Calculated properties

hybrid DFT (HSE06) run on cubic BaCa3Pd in Pm-3m finished: calculated band gap = 0.00 eV
SCAN+rVV10 run on Ti6InGa in P-6m2 finished: heat of formation = -0.29 eV per atom
DFT (PBEsol) run on monoclinic ordered Sr3As1.5P0.5 in Cm finished: heat of formation = -1.09 eV per atom
DFT (PBEsol) run on tetragonal ordered Sn0.5Si0.5P in I-42d (remark: without LO-TO splitting) finished: highest Γ-point phonon frequency = 483 1/cm
DFT (r2SCAN) run on monoclinic N2Y in C2/c, at the lattice parameters of LaN2 finished: density of states N(E) averaged over approximately E_F ± 0.2 eV = 0.481 states/eV per atom, unscreened plasma energy averaged over polarisation directions = 4.272 eV, ρ × λ (directional average) = 12.80 10⁻¹⁶ Ω m²
DFT (PBEsol) run on hexagonal HfTi2 in P6/mmm (remark: without LO-TO splitting) finished: highest Γ-point phonon frequency = 181 1/cm
PET-MAD-S 1.6 (machine-learned potential) run on orthorhombic Ag4Cu in Immm finished: heat of formation = 0.07 eV per atom
r2SCAN+SOC run on tetragonal BaMgSe4Ti in P4/nbm (remark: doubtful: it includes the strain energy of another functional's geometry) finished: heat of formation = -1.64 eV per atom
r2SCAN-L run on HgS in Fm-3m, on the lattice of PbS finished: density of states N(E) averaged over approximately E_F ± 0.2 eV = 0.655 states/eV per atom, mean carrier speed at the Fermi energy = 3.716 10⁵ m/s
SevenNet-0 (machine-learned potential) run on TaNbV3 in Cm, at 6 GPa finished: softest optical mode frequency at q = 0 (negative if unstable) = 93.30 1/cm
TASK run on orthorhombic Al2GaP2Sb in Imm2 finished: effective mass of electrons = 0.25 m_0
SCAN run on tetragonal Si2YZn2 in P4/mmm finished: atomic volume = 17.1 Å³ per atom
hybrid DFT (HSE06) run on zinc-blende ZnS in F-43m, +4.5% shear strain between [110] and [001] finished: calculated E_g^dir = 3.236 eV [expt.: unstrained ZnS (zinc blende, F-43m): band gap = 3.68 eV (direct, bulk)]
DFT (PBEsol) run on trigonal CdMg2O6Zn3 in P3m1, (10-10) in-plane biaxial strain of +0.8% (remark: doubtful) finished: direction-averaged optical dielectric constant = 4.865, n_avg (long-wavelength limit, mean over directions) = 2.206
PBEsol+D4 run on orthorhombic ordered KLi2P0.5Sb0.5 in Pmm2 finished: effective mass of electrons = 0.29 m_0
r2SCAN+D3(BJ) run on monoclinic Ag2Na4ORb2S3 in Pm (remark: doubtful: it includes the strain energy of another functional's geometry) finished: heat of formation = -1.03 eV per atom
DFT (r2SCAN) run on monoclinic AgInS3Zn in Cm (remark: without LO-TO splitting) finished: highest Γ-point phonon frequency = 349 1/cm
r2SCAN+rVV10 run on SrCa2Si in P4/mmm finished: mean carrier speed at the Fermi energy = 3.870 10⁵ m/s
DFT (LDA) run on tetragonal CaCd2GeSi in I4mm, at the lattice parameters of CaAg2GeSi finished: density of states N(E) averaged over approximately E_F ± 0.2 eV = 0.385 states/eV per atom
TM run on tetragonal AlMoNbTi in P4mm, shear strain of +5.4% between the [001] and [110] directions finished: density of states N(E) averaged over approximately E_F ± 0.2 eV = 0.493 states/eV per atom, mean carrier speed at the Fermi energy = 2.886 10⁵ m/s, E_strain = 12.57 meV per atom, σ_shear = 4.594 GPa
PET-OMAD-S (machine-learned potential) run on trigonal Br6InRbZn in P312 finished: softest optical mode frequency at q = 0 (negative if unstable) = 41.13 1/cm
PET-MAD-S 1.6 (machine-learned potential) run on tetragonal AgGaMg2S4 in I-42m finished: VRH shear modulus G = 20.30 GPa, VRH Young's modulus = 54.78 GPa, c11 = 78.49 GPa, c12 = 53.41 GPa, c13 = 52.39 GPa, c33 = 72.27 GPa
DFT (r2SCAN) run on rhombohedral ordered Ga0.8Al0.2As0.2P0.8 in R3m finished: calculated band gap = 1.65 eV
DFT (r2SCAN) run on Rb2K3AgO2Te in Pmm2 finished: average distance between K and its 2 nearest neighbours = 2.729 Å